Simulation summary

With LDA, we obtain for Cs$_2$KHfOF$_5$ (space group I4mm, No. 107) an elastic constant C33 of 96.16 GPa, an elastic constant C44 of 15.61 GPa, a Poisson's ratio (Hill average) of 0.304, a longitudinal speed of sound in a polycrystal of 3.783 km/s, a transverse speed of sound in a polycrystal of 2.007 km/s and an elastic Debye temperature of 254.0 K.

Calculations on calcium lead telluride (CaPbTe$_2$) (space group P4/mmm, No. 123) with optB88-vdW yield an elastic constant C33 of 102.1 GPa, an elastic constant C44 of 10.99 GPa, a Poisson's ratio (Hill average) of 0.263, a longitudinal speed of sound in a polycrystal of 3.306 km/s, a transverse speed of sound in a polycrystal of 1.875 km/s and an elastic Debye temperature of 191.5 K.

Calculations on Zr6Zn7 (space group R-3m) with GGA-PBEsol yield an elastic constant C33 of 197.3 GPa, an elastic constant C44 of 56.39 GPa, a Poisson's ratio (Hill average) of 0.279, a longitudinal speed of sound in a polycrystal of 5.055 km/s, a transverse speed of sound in a polycrystal of 2.800 km/s and an elastic Debye temperature of 360.0 K.

With r²SCAN, we obtain for platinum lead germanide (Pt$_5$PbGe) (space group P4/mmm, No. 123) an elastic constant C33 of 260.1 GPa, an elastic constant C44 of 55.65 GPa, a Poisson's ratio (Hill average) of 0.360, a longitudinal speed of sound in a polycrystal of 3.939 km/s, a transverse speed of sound in a polycrystal of 1.840 km/s and an elastic Debye temperature of 240.5 K.